ScAl (Pm-3m, #221), unsupported 0.49-nm-thick nanosheet with (111) faces, made, 5 atomic layers, Al-terminated on both sides, T = 300 K, transport along [10-1] by r2SCAN meta-GGA (remark: not checked against measurements; partly reconstructed from the ideal cut; magnetic here, unlike the bulk, perhaps spuriously; functionals differ widely on its moments) => Sharvin conductance per unit width 2.64 G₀/nm, ballistic Landauer conductance per cross-sectional area G/A 0.421 ×10¹⁵ S/m², bulk-normalized ballistic conductance per area 1.09, CRTA conductivity divided by the bulk value at identical τ 0.704, majority-spin ballistic conductance fraction G_maj/(G_maj + G_min) 45 %
PtAl2 (Fm-3m), free-standing 0.79 nm thick (100) film, 5 atomic layers, both faces Al-terminated, 300 K, current along [001] by PBEsol + non-self-consistent spin-orbit coupling on rescaled r²SCAN geometries (remark: not checked against measurements) => Sharvin conductance per unit width 7.45 G₀/nm, ballistic Landauer conductance per cross-sectional area G/A 0.734 ×10¹⁵ S/m², bulk-normalized ballistic conductance per area 0.845, CRTA conductivity divided by the bulk value at identical τ 0.645
OsAl (Pm-3m, #221), unsupported 0.78-nm-thick nanosheet with (111) faces, made, 9 atomic layers, Al-terminated on both sides, T = 300 K, transport along [1-21] by RPBE on rescaled r²SCAN geometries (remark: not checked against measurements) => Sharvin conductance per unit width 7.69 G₀/nm, ballistic Landauer conductance per cross-sectional area G/A 0.757 ×10¹⁵ S/m², bulk-normalized ballistic conductance per area 0.564, CRTA conductivity divided by the bulk value at identical τ 0.260
Al3Ir (P63/mmc, #194), unsupported 1.49-nm-thick nanosheet with (11-20) faces, made, 7-atomic-layer film with current flowing along [0001] at 300 K by RPBE on rescaled r²SCAN geometries (remark: not checked against measurements) => Sharvin conductance per unit width 4.05 G₀/nm, ballistic Landauer conductance per cross-sectional area G/A 0.207 ×10¹⁵ S/m², bulk-normalized ballistic conductance per area 0.550, CRTA conductivity divided by the bulk value at identical τ 0.482
Pt2Si (I4/mmm), free-standing 1.89 nm thick (001) film, 13 atomic layers, both faces Si-terminated, 300 K, current along [010] by PBEsol + non-self-consistent spin-orbit coupling on rescaled r²SCAN geometries (remark: not checked against measurements) => G_ball/W (ΔEF = -0.2 eV) 9.29 G₀/nm, G_ball/W (ΔEF = -0.1 eV) 9.51 G₀/nm, G_ball/W (ΔEF = +0.1 eV) 9.07 G₀/nm, G_ball/W (ΔEF = +0.2 eV) 8.42 G₀/nm
TiN (Fm-3m), free-standing 1.06 nm thick (100) film, 5 atomic layers, with 5.6 H atoms/nm² adsorbed in an ordered layer on the top face, 300 K, current along [011] by PBEsol on rescaled r²SCAN geometries (remark: not checked against measurements) => Sharvin conductance per unit width 15.7 G₀/nm, ballistic Landauer conductance per cross-sectional area G/A 1.16 ×10¹⁵ S/m², bulk-normalized ballistic conductance per area 0.912, CRTA conductivity divided by the bulk value at identical τ 0.813, G_bal/G_bal,clean along the same crystal direction 0.890
OsSi (Pm-3m, #221), unsupported 1.78-nm-thick nanosheet with (111) faces, made, 21 atomic layers, Si-terminated on both sides, T = 300 K, transport along [10-1] by r2SCAN meta-GGA (remark: not checked against measurements) => Sharvin conductance per unit width 10.6 G₀/nm, ballistic Landauer conductance per cross-sectional area G/A 0.463 ×10¹⁵ S/m², bulk-normalized ballistic conductance per area 1.01, CRTA conductivity divided by the bulk value at identical τ 0.752
Ta2N (P-3m1, #164), unsupported 0.98-nm-thick nanosheet with (0001) faces, made, [1-100] transport at 300 K, 6 atomic layers, two Ta-terminated surfaces with an as-cut outer Ta–N interlayer distance of 1.26 Å by r2SCAN meta-GGA (remark: not checked against measurements) => G_ball/W (ΔEF = -0.2 eV) 7.35 G₀/nm, G_ball/W (ΔEF = -0.1 eV) 6.21 G₀/nm, G_ball/W (ΔEF = +0.1 eV) 7.29 G₀/nm, G_ball/W (ΔEF = +0.2 eV) 6.63 G₀/nm
Ti (P63/mmc, #194), unsupported 0.51-nm-thick nanosheet with (10-10) faces, made, 4-atomic-layer slab, Ti termination on both sides, each cut 0.85 Å above the adjacent layer, 300 K, current ∥ [1-210] by r2SCAN meta-GGA (remark: not checked against measurements; a lower magnetic state may have been missed; magnetic here, unlike the bulk, perhaps spuriously; functionals differ widely on its moments) => Sharvin conductance per unit width 5.52 G₀/nm, ballistic Landauer conductance per cross-sectional area G/A 0.841 ×10¹⁵ S/m², bulk-normalized ballistic conductance per area 1.37, CRTA conductivity divided by the bulk value at identical τ 1.18, majority-spin ballistic conductance fraction G_maj/(G_maj + G_min) 59 %
Mo3Al (Pm-3n, #223), unsupported 0.61-nm-thick nanosheet with (110) faces, made, [001] transport at 300 K, 7 atomic layers, two Mo-terminated surfaces with an as-cut outer Mo–Al interlayer distance of 0.87 Å by r2SCAN meta-GGA (remark: not checked against measurements; magnetic here, unlike the bulk, perhaps spuriously; functionals differ widely on its moments) => G_ball/W (ΔEF = -0.2 eV) 6.21 G₀/nm, G_ball/W (ΔEF = -0.1 eV) 6.05 G₀/nm, G_ball/W (ΔEF = +0.1 eV) 5.55 G₀/nm, G_ball/W (ΔEF = +0.2 eV) 6.24 G₀/nm
Al3Ti (I4/mmm, #139), unsupported 1.83-nm-thick nanosheet with (112) faces, made, D0₂₂ structure, 8 atomic layers, 300 K, current along [1-10] by PBEsol on rescaled r²SCAN geometries (remark: not checked against measurements; functionals differ widely on its moments) => G_ball/W (ΔEF = -0.2 eV) 8.93 G₀/nm, G_ball/W (ΔEF = -0.1 eV) 7.64 G₀/nm, G_ball/W (ΔEF = +0.1 eV) 7.09 G₀/nm, G_ball/W (ΔEF = +0.2 eV) 6.57 G₀/nm
Al3Hf (I4/mmm, #139), unsupported 0.66-nm-thick nanosheet with (001) faces, made, tI8 D0₂₂ lattice, 3 layers thick, both surfaces Al-terminated, at 300 K, conduction along [010] by PBEsol + non-self-consistent spin-orbit coupling on rescaled r²SCAN geometries (remark: not checked against measurements) => Sharvin conductance per unit width 4.97 G₀/nm, ballistic Landauer conductance per cross-sectional area G/A 0.580 ×10¹⁵ S/m², bulk-normalized ballistic conductance per area 1.13, CRTA conductivity divided by the bulk value at identical τ 0.905